formula; system; theory; remark; result
CHOH coadsorbed with acac on Ir(211) (acac preadsorbed at 1.6 nm⁻²); 1.82 nm² cell, acac: acetylacetonate; rev-vdW-DF2; "the layer has a lower arrangement that the search missed; the search may have missed a lower arrangement of the layer"; "closest C(ads)–Ir(surf) contact 2.09 angstrom; C–H bond length in the adsorbate 1.10 angstrom; C–O bond length in the adsorbate 1.36 angstrom; O–H bond length in the adsorbate 0.99 angstrom"
Al(C2H5)3 adsorbed on Al/Ir-terminated IrAl(110) precovered with 6.8 Cl per nm²; 1.02 nm² cell; rev-vdW-DF2; "an adsorbed state may be short-lived; it may split as it lands"; "closest C(ads)–Ir(surf) contact 2.21 angstrom; d_max(Al-C) within the adsorbate 2.47 angstrom; longest carbon-carbon bond length in the adsorbate 1.54 angstrom; Al–H bond length in the adsorbate 2.03 angstrom"